First-principles data

Task: estimate the PET-MAD-S 1.6 (machine-learned potential) result for the point defect Pb_Pd in B2 PdCu (Pm-3m) (1 in 16).
Answer: substitutional energy 0.56 eV

Q: What does PET-OMAD-S+D3(BJ) (machine-learned potential) give for CsSrBiBr6 (P312) (remark: doubtful: it relaxed to a cell whose proportions differ from the given one's by over 8%)?
A: The E_form is -1.69 eV per atom.

Task: estimate the HSE06 result for a (11-20) film of MgZnIn (about 9 Å thick).
Answer: work function Φ 4.10 eV

Task: estimate the HSE06 result for a neutral Pd vacancy in Y4PdS2 (Cmcm) (28-atom cell, from the pure elements) (remark: doubtful: it includes the strain energy of another functional's geometry).
Answer: defect formation energy 2.97 eV

Task: estimate the r2SCAN result for the point defect V_Ta[0] in TaNb6In (Pm-3) (32-atom cell, from the pure elements).
Answer: defect formation energy 3.47 eV

Task: estimate the r²SCAN+rVV10 result for the (11-20) surface of Mg2NiO3 (P-3m1) (7.5 Å film).
Answer: net magnetization 0.33 μB/atom

Q: What does r²SCAN+D3(BJ)-ATM give for the point defect P_S (site 4 of 4) in TaW3S8 (Imm2) (1 in 16) (remark: doubtful: it includes the strain energy of another functional's geometry)?
A: The substitutional energy is 2.10 eV.

Q: What does LDA give for the (001) surface of CsAgTeS3 (P21/c) (4.1 Å film)?
A: The conduction band minimum below the vacuum level is 3.71 eV.